First-principles data

Crystal, Space group, Functional, Calculated electronic band gap [eV]
AcSe, Fm-3m, r2SCAN+rVV10, 0.0
Ge2 Li8 Se7 Te1, "Pmn21, orthorhombic", HSE06, 2.7
Ag2Hg2SiSe3S2, C2, G0W0 with spin-orbit coupling, 1.2
(VO)2(PO4)2·H2O, P-1, r2SCAN+U+rVV10, 2.3
Cd2 Ge1 P4 Sn1, "I-4, tetragonal", HSE06, 1.4
Na4Zr3O8, P4132, HSE06, 6.3
Be1 Mg1 Te2, "Pmc21, orthorhombic", HSE06, 3.1
O84 Pb1 S12 Te23, "P1, triclinic", HSE06, 4.6